Task: estimate the DFT-r2SCAN result for orthorhombic La2GaTe in Cmcm.
Answer: DOS near EF (about ±0.2 eV) 0.670 states/eV per atom

Task: estimate the WC result for tetragonal Ta3W5 in P4/mmm.
Answer: DOS near EF (about ±0.2 eV) 0.448 states/eV per atom

Task: estimate the AM05 result for cubic HfZrMn4 in F-43m (+0.5% uniaxial strain along [110]).
Answer: DOS near EF (about ±0.2 eV) 1.095 states/eV per atom, spin polarization near the Fermi level 36.89 % and maximum site-projected spin moment 0.818 μB

Q: What does optB88-vdW give for Mn4TlAl in Cmmm?
A: The DOS near EF (about ±0.2 eV) is 0.994 states/eV per atom.

Q: What does DFT-HSE06 give for ZrTaAlC in P-6m2?
A: The DOS near EF (about ±0.2 eV) is 0.297 states/eV per atom.

Task: estimate the DFT-PBEsol result for KCu4S3 in P4/mmm.
Answer: DOS near EF (about ±0.2 eV) 0.463 states/eV per atom, G_Hill 21.49 GPa, VRH Young's modulus 56.91 GPa, elastic tensor component C11 98.92 GPa, elastic tensor component C12 25.14 GPa and elastic tensor component C13 42.50 GPa

Task: estimate the DFT (LDA) result for Ru2Ga3 in I4/mmm (remark: doubtful).
Answer: DOS near EF (about ±0.2 eV) 0.421 states/eV per atom

Task: estimate the DFT-r2SCAN result for hexagonal NbIrP in P-62m (on the lattice of ZrIrP).
Answer: DOS near EF (about ±0.2 eV) 0.611 states/eV per atom

Task: estimate the r2SCAN+rVV10 result for cubic MgTaRh2 in Fm-3m.
Answer: DOS near EF (about ±0.2 eV) 0.716 states/eV per atom and average electron speed at the Fermi level 3.352 10⁵ m/s

Q: What does DFT-r2SCAN give for monoclinic Co2Fe in C2/c (+2.4% uniaxial strain along [010])?
A: The DOS near EF (about ±0.2 eV) is 0.824 states/eV per atom, the spin polarization near the Fermi level is -70.78 % and the maximum site-projected spin moment is 2.827 μB.

Q: What does DFT-HSE06 give for tetragonal Sc2PN in P4/mmm (at 1.5 GPa)?
A: The DOS near EF (about ±0.2 eV) is 0.038 states/eV per atom.

Q: What does DFT-r2SCAN give for Y2CuAgSn in Amm2?
A: The DOS near EF (about ±0.2 eV) is 0.676 states/eV per atom.

Q: What does DFT-HSE06 give for trigonal LiZrSe2 in P-3m1 (+1.5% uniaxial strain along [0001])?
A: The DOS near EF (about ±0.2 eV) is 0.353 states/eV per atom, the average electron speed at the Fermi level is 5.930 10⁵ m/s, the strain energy Es is 1.212 meV atom⁻¹ and the uniaxial tensile stress (negative in compression) is 1.254 GPa.

Q: What does N12 give for rhombohedral InNiF6 in R-3?
A: The DOS near EF (about ±0.2 eV) is 0.519 states/eV per atom, the spin polarization near the Fermi level is 100 % and the maximum site-projected spin moment is 0.791 μB.

Task: estimate the LAK result for FeGe2 in I4/mcm (+2.4% biaxial strain in the (110) plane).
Answer: DOS near EF (about ±0.2 eV) 0.324 states/eV per atom, spin polarization near the Fermi level 17.83 % and maximum site-projected spin moment 2.402 μB
Experimentally, unstrained FeGe2 (I4/mcm) has an ordered moment of 1 μB (for Fe, 4.2 K, approximate).

Q: What does MGGAC give for Ti5In in P-62m (+0.5% biaxial strain in the (0001) plane)?
A: The DOS near EF (about ±0.2 eV) is 0.723 states/eV per atom.

Task: estimate the DFT-PBEsol result for trigonal BaPdPO6 in P312.
Answer: DOS near EF (about ±0.2 eV) 0.566 states/eV per atom, G_Hill 46.52 GPa, VRH Young's modulus 123.0 GPa, elastic tensor component C11 224.2 GPa, elastic tensor component C12 108.3 GPa and elastic tensor component C13 63.90 GPa

Task: estimate the HSE12s result for Au3Ag2In in P-6m2 (+2.25% shear strain between [11-20] and [0001]).
Answer: DOS near EF (about ±0.2 eV) 0.224 states/eV per atom, strain energy Es 0.421 meV atom⁻¹ and stress in shear 0.401 GPa

Task: estimate the DFT-r2SCAN result for cubic CdPdNiIn in F-43m.
Answer: DOS near EF (about ±0.2 eV) 0.451 states/eV per atom, average electron speed at the Fermi level 8.044 10⁵ m/s, direction-averaged Drude plasma frequency 7.137 eV and ⟨ρλ⟩ (orientational average) 8.237 10⁻¹⁶ Ω m²

Q: What does DFT-HSE06 give for orthorhombic Hf2Sn in Cmmm (+2% biaxial strain in the (100) plane, other dimensions held)?
A: The DOS near EF (about ±0.2 eV) is 0.545 states/eV per atom, the strain energy Es is 12.68 meV atom⁻¹ and the half-trace of the in-plane stress tensor (compression negative) is 4.465 GPa.

Q: What does OFR2 give for tetragonal ScNbGe in P4/nmm?
A: The DOS near EF (about ±0.2 eV) is 0.993 states/eV per atom.

Task: estimate the DFT-HSE06 result for hexagonal Ti4GaC2S in P-6m2.
Answer: DOS near EF (about ±0.2 eV) 0.196 states/eV per atom

Q: What does rMS-RPBEl give for Nb2Cu in I4/mcm?
A: The DOS near EF (about ±0.2 eV) is 0.868 states/eV per atom.

Q: What does optB86b-vdW give for orthorhombic dititanium oxide in Pnnm?
A: The DOS near EF (about ±0.2 eV) is 0.401 states/eV per atom.